Calculated properties

Formula & Space group & Case & Theory & Remark & Result \\
\hline
orthorhombic La$_2$Sb & Pnnm, no. 58 & (011)-oriented surface & PBE & perhaps lowered by a distortion & surface energy 0.45 J/m² \\
LiHg2InTe4 & I-42m & face: (1 1 0) & a search for surface states (r2SCAN+rVV10) & - & theoretical total extent of surface states into the band gap 0.02 eV; theoretical extent of occupied surface states into the band gap 0.02 eV; theoretical band gap narrowing due to unoccupied surface states 0.00 eV \\
rhombohedral TaBiAg$_2$O$_6$ & R3, no. 146 & - & r2SCAN & - & V/N 14.2 Å³ per atom \\
tetragonal VRhO$_4$ & I4$_1$md, no. 109 & - & r2SCAN & - & formation energy -1.83 eV/atom \\
trigonal RbAlS$_2$O$_8$ & P-3m1, no. 164 & - & DD-r2SCANH with spin-orbit coupling & - & theoretical bandgap energy 10.58 eV \\
orthorhombic Na$_2$BH$_6$N & Pmma, no. 51 & - & r2SCAN & - & ρ 1.27 g/cm^3; energy relative to competing phases 31 meV atom⁻¹; atomisation energy per atom 3.10 eV/atom \\
GaInAs2 on Ga3InAs4 at −1% strain, anion first, with Si–Si pairs & - & - & PBEsol & - & magnitude of ε$_{barrier}$ 2.80 % \\
cubic Pd$_3$LaH & Pm-3m, no. 221 & - & r2SCAN+rVV10 & - & ρ 10.05 g/cm^3; atomisation energy per atom 4.57 eV/atom; density of states at the Fermi level 0.34 per eV per atom \\